formula	symmetry	case	functional	result	experiment
Sc₃Sn	P6₃/mmc	-	r²SCAN	mean formation energy of a set of vacancies 1.49 eV	-
LiAlTiO₄	P4₁22	-	r²SCAN	formation energy -3.10 eV atom⁻¹	-
LuTaOs₂	Fm3̄m	(311) surface plane	r2SCAN+rVV10	vacuum work function 3.59 eV	-
Ge₃Te₂O₁₂	P2₁3	-	HSE06	calculated minimum vertical gap between the valence and conduction bands 4.00 eV; calculated band gap with SOC 3.93 eV; density 4.36 g/cc; energy relative to competing phases 44 meV per atom	-
BaSr(CN2)2	R-3m	(10-14) surface	r²SCAN	ionization potential (IP) 4.31 eV	-
spinel CaY₂S₄	-	-	r²SCAN	formation energy -2.39 eV atom⁻¹	-
Ba₅La₃Sb₆	Pc	-	r2SCAN+rVV10	surface energy γ of the lowest-energy face in its most stable termination 0.69 J/m2	-
CeTi₂O₆	C2/m	-	PBE0	calculated band-gap energy 4.61 eV	band gap = 2.7 eV
SnGe₂	P3̄m1	(112̄1) surface plane	r²SCAN	surface energy γ 0.90 J/m2	-
YBi₂Mn₃O₁₁	Pn3̄	-	HSE06	formation energy -1.73 eV atom⁻¹	-
InAl3Sb4	P-43m	-	HSE06+D3	magnetization M 0.00 μ_B/atom	-
Mn3Fe2Si3	P63/mcm	(0001) surface	r²SCAN	r²SCAN ΔE_ads(O) -0.80 eV; r²SCAN ΔE_ads(N) -0.45 eV; E_ads(N) − E_ads(O) (r2SCAN) 0.35 eV	-
ZrPd₁₆Au₈Zn₁₁Al₁₂	P3̄m1	-	r²SCAN	density 10.27 g/cc; energy relative to competing phases 52 meV per atom; crystal binding energy relative to isolated atoms 3.90 eV atom⁻¹; DOS at E_F 0.31 per eV per atom	-
BiSbSe3	Pnma	-	HSE06+D3	calculated band-gap energy 1.18 eV	-
SrPdF₆	R3̄	-	r²SCAN	calculated band-gap energy 2.57 eV	-
Ru₃Zn	P2₁/m	-	r²SCAN	shear elastic modulus 119 GPa; modulus of elasticity 307 GPa	-
GaAl(BO₃)₂	R3̄	-	r2SCANh	average volume per atom 8.2 Å^3/atom	-
Cd₂GeS₄	Fd3̄m	-	r²SCAN	average volume per atom 21.5 Å^3/atom	-
Cd₂Be₃Se₄S	P2₁	(201̄) surface plane	r2SCAN+rVV10	surface energy γ 0.52 J/m2	-
CaSi₄O₉	P1̄	-	HSE06	calculated band-gap energy 6.72 eV	-
Ca₂SnGeS₄	Cm	-	r²SCAN	magnetization M 0.00 μ_B/atom	-
Cr3Si4	I4/mmm	(001) surface, no spin	r²SCAN	surface energy γ 2.52 J/m2	-
Fe₄Co₃Pt	R3̄m	-	r²SCAN	shear elastic modulus 76 GPa; modulus of elasticity 201 GPa	-
CoNi2OsRhPt4	I4mm	-	r²SCAN	bulk modulus B_0 255 GPa	-